Calculated properties

low-density amorphous InGaZnO4 (5.53 g/cm³), O atom (bonded to 1 In and 2 Ga; 3.89 Å from the defect) at an O vacancy holding one H (charge +1; as H on metal; the missing O was bonded to 3 In and 1 Zn; nearest metals In at 1.8 Å, In at 2.5 Å, In at 2.8 Å, In at 2.9 Å and Zn at 3.0 Å); r2SCAN meta-GGA (remark: such values missed their lab check; a learned potential made the glass); C_Q(¹⁷O): 6.17 MHz; asymmetry parameter η of the electric field gradient tensor: 0.26